Simulation summary

(10-17) ordered Sr0.5Ca0.5Te surface in R-3m, a half-occupied layer of Sr termination above Te, from the bulk band edges by r²SCAN+rVV10 → conduction band minimum below the vacuum level 2.36 eV
(311) LaOS surface in Cmce, O2S termination above La4S2, from the bulk band edges by r2SCAN meta-GGA → conduction band minimum below the vacuum level 2.59 eV
(010) Al2SnS4 surface in Cccm, a half-occupied layer of Sn termination above S, from the bulk band edges by r2SCAN meta-GGA → conduction band minimum below the vacuum level 3.28 eV
Cu2InGaTe4 in I-42m, (101) surface, ending in Te over Cu, from the bulk band edges by HSE06 hybrid DFT → conduction band minimum below the vacuum level 4.74 eV
(0001) ordered Ba0.5Sr0.5AgP surface in P-3m1, a half-occupied layer of Sr termination above AgP, from the bulk band edges by HSE06 hybrid DFT (remark: The ionisation energy lies outside the usual range, so it may be wrong) → conduction band minimum below the vacuum level 0.48 eV
(132) Ti2VO5 surface in C2/c, Ti2VO5 termination above Ti2VO5, from the bulk band edges by HSE06 hybrid DFT → conduction band minimum below the vacuum level 3.66 eV
(130) RbGd2CuS4 surface in Cmcm, a half-occupied layer of Cu termination above Rb, from the bulk band edges by r2SCAN meta-GGA → conduction band minimum below the vacuum level 2.98 eV
(001) CuMg2V2O8 surface in P21/c, O (out of VO) termination above O, V (out of VO) and Mg, from the bulk band edges by HSE06 hybrid DFT → conduction band minimum below the vacuum level 5.60 eV
(211) quadruple perovskite ErCu3Fe4O12 surface, O termination above CuFe (out of ErCuFe2O2) and O, from the bulk band edges by r²SCAN+U (remark: 4f levels left out) → conduction band minimum below the vacuum level 5.71 eV
(0001) ordered W0.25Mo0.75Se2 surface in P-6m2, Se termination above W, from the bulk band edges by r²SCAN+rVV10 → conduction band minimum below the vacuum level 4.13 eV
(010) C10H12Br4N2Pb surface in C2/m, 2 H termination above 2 C, C2H2, 2 C and N2H2Br2, from the bulk band edges by r²SCAN+rVV10 → conduction band minimum below the vacuum level 3.29 eV
(132) Cd3SeS2 surface in Fdd2, Cd3SeS2 termination above Cd3SeS2, from the bulk band edges by r²SCAN+rVV10 → conduction band minimum below the vacuum level 4.87 eV
SrNi2(PO4)2 in P-1, (01-1) surface, ending in O over O and O, from the bulk band edges by HSE06 hybrid DFT → conduction band minimum below the vacuum level 2.81 eV
Ba12Cl5F19 in P-62m, (10-10) surface, ending in Cl over Ba, from the bulk band edges by HSE06 hybrid DFT → conduction band minimum below the vacuum level 0.08 eV
Sc2(HPO3)3 in P63/m, (10-11) surface, ending in H over O and ScPO2, from the bulk band edges by HSE06 hybrid DFT → conduction band minimum below the vacuum level 1.77 eV
(001) BaGe2P2 surface in P42mc, a half-occupied layer of Ba termination above Ba and 2 Ge, from the bulk band edges by r2SCAN meta-GGA → conduction band minimum below the vacuum level 1.53 eV
(101) FePdTeO6 surface in P42nm, O termination above Pd, from the bulk band edges by r2SCAN meta-GGA → conduction band minimum below the vacuum level 5.71 eV
Y4GeO8 in Pnma, (110) surface, ending in O over YO, O and 2 O, from the bulk band edges by HSE06 hybrid DFT → conduction band minimum below the vacuum level 1.91 eV
(001) Bi4CoAl7O18 surface in P2, Bi (out of BiAl) termination above 2 O, Al (out of BiAl), O, O and CoAlO, from the bulk band edges by r²SCAN+U → conduction band minimum below the vacuum level 2.70 eV
(101) ZnBe2Se3 surface in Cc, Se termination above ZnBe2Se, from the bulk band edges by HSE06 hybrid DFT → conduction band minimum below the vacuum level 2.79 eV
SrSnO3 in Imma, (011) surface, ending in half a plane of O over Sn, from the bulk band edges by r2SCAN meta-GGA → conduction band minimum below the vacuum level 5.00 eV
(110) SrB4O7 surface in Pmn21, SrO termination above O, from the bulk band edges by HSE06 hybrid DFT → conduction band minimum below the vacuum level -1.79 eV
(010) K2PtTe2 surface in Immm, Te termination above K2Pt, from the bulk band edges by HSE06 hybrid DFT → conduction band minimum below the vacuum level 3.72 eV
(100) Ca2Sb2O2Se3 surface in C2/m, a half-occupied layer of Se termination above Ca, from the bulk band edges by r2SCAN meta-GGA → conduction band minimum below the vacuum level 3.68 eV